DFT results

compound  space group  system  functional  remark  substitution energy E_sub [eV]
Ga₄In₂PSb₅  Pm  Mg(In) (next to 4 Sb), 1 in 4  SevenNet-0 (machine-learned potential)  -  -0.4
alpha-PbO2-type titanium(IV) oxide  -  Cl(O), 1 in 16  r2SCAN  doubtful  4.0
IrSeTe  R3  Bi substituting for Te (site 2 of 2), 1 in 8  PBE  -  0.0
N₃Sc₂Y  P2/m  S(N) (site 4 of 4), 1 in 12  MACE-MPA-0+D3(BJ) (machine-learned potential)  -  0.0
Fe3Co2Ni  P-3m1  Pt substituting for Ni, 1 in 6  PET-OMat-S (machine-learned potential)  -  -0.2
AlCuSe₄Zn₂  I4̄2m  Cd(Al), 1 in 4  PBE  -  1.4
Cd2ZnS2Se  P3m1  In substituting for Zn, 1 in 4  PBE  -  0.8
Ir₃Pt  Cmmm  Zn(Pt), 1 in 8  MACE-MPA-0 (machine-learned potential)  -  -0.6